* dissociation of adsorbed CH3C(O)2CHC(CH2)O into adsorbed CH3C(O)2CHC(CH)O and H on Ru(10-15): harmonic transition-state theory on optB88-vdW//rev-vdW-DF2 (remark: the same calculation in rev-vdW-DF2 missed its lab check on barriers) log10 k_f(200 °C) in s⁻¹ 1.9, log10 k_f(300 °C) in s⁻¹ 3.9, log10 k_f(400 °C) in s⁻¹ 5.3, log10 of the reverse reaction rate per site in s⁻¹ at unit coverages and 300 °C 6.5
* dissociation of adsorbed SiCl(CH3)3 into adsorbed Si(CH3)3 and Cl on W(110): harmonic transition-state theory on rev-vdW-DF2 (remark: this method missed its lab check on barriers) log10 k_f(200 °C) in s⁻¹ 7.6, log10 k_f(300 °C) in s⁻¹ 8.4, log10 k_f(400 °C) in s⁻¹ 9.0, log10 of the reverse reaction rate per site in s⁻¹ at unit coverages and 300 °C -3.3, log10 of the reactive sticking probability at 300 °C -2.0
* Ti(NH)Br* dissociation to Ti(NH)* + Br* on the TiN(100) surface exposing both N and Ti: harmonic transition-state theory on rev-vdW-DF2 (remark: this method missed its lab check on barriers) log10 k_f(200 °C) in s⁻¹ -1.0, log10 k_f(300 °C) in s⁻¹ 1.4, log10 k_f(400 °C) in s⁻¹ 3.0, log10 of the reverse reaction rate per site in s⁻¹ at unit coverages and 300 °C 12.8
* reaction of adsorbed NbBr2 with adsorbed H to form adsorbed NbBr and adsorbed HBr on the Si-terminated (10-12) facet of NbSi2: harmonic transition-state theory on RPBE//rev-vdW-DF2 (remark: the surface itself rearranges) log10 of the forward rate constant in site⁻¹ s⁻¹ at 200 °C and unit coverages 1.8, log10 of the forward rate constant in site⁻¹ s⁻¹ at 300 °C and unit coverages 4.0, log10 of the forward rate constant in site⁻¹ s⁻¹ at 400 °C and unit coverages 5.5
* Ti(CH3CH(CH2)CH3)F3* → Ti(CH3C(CH2)CH3)F3* + H* on the Al-terminated Al3Ti(110) surface: harmonic transition-state theory on r2SCAN+rVV10//rev-vdW-DF2 (remark: the same calculation in rev-vdW-DF2 missed its lab check on barriers; the barrier may be too low, as DFT didn't follow the whole path) log10 k_f(200 °C) in s⁻¹ 8.3, log10 k_f(300 °C) in s⁻¹ 9.0, log10 k_f(400 °C) in s⁻¹ 9.6, log10 of the reverse reaction rate per site in s⁻¹ at unit coverages and 300 °C 13.1
* the reaction C2H5* → C2H4* + H* on Si-terminated C49-TiSi2(021) (axes a < c < b): harmonic transition-state theory on RPBE//rev-vdW-DF2 log10 k_f(200 °C) in s⁻¹ -4.7, log10 k_f(300 °C) in s⁻¹ -1.7, log10 k_f(400 °C) in s⁻¹ 0.4, log10 of the reverse reaction rate per site in s⁻¹ at unit coverages and 300 °C 2.1
* the reaction Mo(PF3)2* → Mo(PF3)* + PF3* on Mo(110): harmonic transition-state theory on r2SCAN+rVV10//rev-vdW-DF2 (remark: the same calculation in rev-vdW-DF2 missed its lab check on barriers; only an estimate, as no saddle converged) log10 k_f(200 °C) in s⁻¹ 7.5, log10 k_f(300 °C) in s⁻¹ 8.3, log10 k_f(400 °C) in s⁻¹ 8.9, log10 of the reverse reaction rate per site in s⁻¹ at unit coverages and 300 °C 12.1
* CH3CH(CH2)NC(CH2)NC(CH3)CH3* dissociation into CH3CH(CH2)NC(CH2)N* and CH3CCH3* on the Ni/Si-terminated NiSi(111) surface: harmonic transition-state theory on r2SCAN+rVV10//rev-vdW-DF2 (remark: the same calculation in rev-vdW-DF2 missed its lab check on barriers; the surface itself rearranges) log10 k_f(200 °C) in s⁻¹ 4.4, log10 k_f(300 °C) in s⁻¹ 6.4, log10 k_f(400 °C) in s⁻¹ 7.7
* the reaction Cu(dmap)2* → Cu(dmap)* + dmap* on Al-terminated θ-CuAl2(001) precovered with 3.8 CH3 per nm², 1.83 nm² cell, dmap: 1-dimethylamino-2-propoxide: harmonic transition-state theory on RPBE//rev-vdW-DF2 (remark: the surface itself rearranges; the layer rearranges into a higher form than its reference, and a lower one may exist; the saddle has no imaginary mode on a rigid slab; the search may have missed a lower arrangement of the layer; may be too fast, as any rise to the separated fragments isn't counted) log10 k_f(200 °C) in s⁻¹ 12.2, log10 k_f(300 °C) in s⁻¹ 12.2, log10 k_f(400 °C) in s⁻¹ 12.3
* the reaction Al(Me-amd)Cl2* → AlCl2* + Me-amd* on Al-terminated RuAl(100), Me-amd: N,N'-dimethylacetamidinate: harmonic transition-state theory on optB88-vdW//rev-vdW-DF2 (remark: the same calculation in rev-vdW-DF2 missed its lab check on barriers) log10 k_f(200 °C) in s⁻¹ -1.0, log10 k_f(300 °C) in s⁻¹ 1.7, log10 k_f(400 °C) in s⁻¹ 3.6, log10 of the reverse reaction rate per site in s⁻¹ at unit coverages and 300 °C 4.3, log10 of the reactive sticking probability at 300 °C 0.0
* formation of cyclo[CH(SiH)CHCHCHCH]* and H* from cyclo[CH(SiH2)CHCHCHCH]* on the Si termination of IrSi(011) (lattice constants b < a < c): harmonic transition-state theory on rev-vdW-DF2 (remark: this method missed its lab check on barriers) log10 k_f(200 °C) in s⁻¹ 11.3, log10 k_f(300 °C) in s⁻¹ 11.7, log10 k_f(400 °C) in s⁻¹ 12.0, log10 of the reverse reaction rate per site in s⁻¹ at unit coverages and 300 °C 10.9
* reaction RhF* + H* → Rh* + HF* on Si-terminated MnP-type RhSi(011) (axes b < a < c): harmonic transition-state theory on optB88-vdW//rev-vdW-DF2 (remark: the same calculation in rev-vdW-DF2 missed its lab check on barriers; a bond is so stretched that an adsorbate may be little more than its pieces; the saddle is only one stage's, and another may be higher; the barrier may be far too high, as the path may not begin at the reactant's lowest pose; the path may not begin at the reactant's pose; DFT didn't follow the whole path) log10 of the forward rate constant in site⁻¹ s⁻¹ at 200 °C and unit coverages 1.7, log10 of the forward rate constant in site⁻¹ s⁻¹ at 300 °C and unit coverages 3.7, log10 of the forward rate constant in site⁻¹ s⁻¹ at 400 °C and unit coverages 5.0